Calculated properties

Formula; Space group; System; Method; n_BSE(589 nm); expt.
ordered Sc0.5Al0.5N; P3m1; -; HSE06+BSE; 2.497; -
AlN; F-43m; -1.5% uniaxial strain along [111]; G0W0+BSE; 2.193; unstrained AlN (phase not stated): refractive index = 2.2 (visible light)